Computed values

crystal	symmetry	case	theory	remark	substitution energy [eV]
Ba$_6$IrPt$_2$	R-3, no. 148	Ca substituting for Ba (Ca$_{\mathrm{Ba}}$), substitution level 1/24	r2SCAN+SOC	doubtful: it includes the strain energy of another functional's geometry	0.07
HfS$_2$Cl$_2$	-	Te substituting for Cl (Te$_{\mathrm{Cl}}$) in a sheet, substitution level 1/12	DFT (r2SCAN)	-	2.94
indium monoantimonide-IV	Cmcm, no. 63	Ag substituting for In (Ag$_{\mathrm{In}}$) (site 2 of 2), substitution level 1/12	hybrid DFT (HSE06)	doubtful: it includes the strain energy of another functional's geometry	0.52
HfMoN	P4/nmm	C substituting for N, 1 in 8	BEEF-vdW	doubtful: it includes the strain energy of another functional's geometry	1.56
TiNi$_2$ZnAl$_4$	I4/mmm, no. 139	Ta substituting for Ti (Ta$_{\mathrm{Ti}}$), substitution level 1/4	r2SCAN+SOC	doubtful: it includes the strain energy of another functional's geometry	0.31
YRh2NiB	P2/m	Ag substituting for Ni, 1 in 6	PET-OMat-S (machine-learned potential)	-	0.95
Y$_6$ZnGeN$_8$	P-42m, no. 111	Si substituting for Ge (Si$_{\mathrm{Ge}}$), substitution level 1/4	PET-OMAD-S (machine-learned potential)	-	-1.89
orthorhombic cadmium diphosphide	-	Co substituting for P (Co$_{\mathrm{P}}$) (site 2 of 2), substitution level 1/16	TM	doubtful: it includes the strain energy of another functional's geometry	2.67
wurtzite cadmium(II) telluride	-	Ga substituting for Cd (Ga$_{\mathrm{Cd}}$), substitution level 1/18	DFT (r2SCAN)	doubtful	1.19
La$_5$Ag	P4/mmm, no. 123	Cu substituting for Ag (Cu$_{\mathrm{Ag}}$), substitution level 1/4	DFT (PBEsol)	-	0.34
tellurium(VI) oxide	P6$_3$22, no. 182	Ta substituting for Te (Ta$_{\mathrm{Te}}$), substitution level 1/12	DFT (r2SCAN)	doubtful	-6.05
NaPd$_3$Ge$_2$	Imma, no. 74	Cd substituting for Pd (Cd$_{\mathrm{Pd}}$) (site 2 of 2), substitution level 1/18	hybrid DFT (HSE06)	-	2.03